Computed values

We ran r²SCAN on ordered Mg0.2Hg0.8S in No. 119 and found that its r2SCAN gap without the coupling is 0.41 eV.

When Ti2Co2BiSb in No. 6 is calculated with r²SCAN, the r2SCAN gap without the coupling is 1.08 eV.

We ran r²SCAN on Na3YBi2Se6 in No. 12 and found that its r2SCAN gap without the coupling is 2.15 eV.

When Rb2Sc2SnS6 in No. 12 is calculated with r²SCAN, the r2SCAN gap without the coupling is 1.60 eV.

We ran r²SCAN on C5H9NO in No. 14 and found that its r2SCAN gap without the coupling is 4.98 eV.

We ran r²SCAN on Sr2Zn2AsP2 in C2/m and found that its r2SCAN gap without the coupling is 0.31 eV.

When Rb2SiSe2S in No. 12 is calculated with r²SCAN, the r2SCAN gap without the coupling is 2.88 eV.

When PdIrVO6 in P-31c is calculated with r²SCAN, the r2SCAN gap without the coupling is 0.20 eV.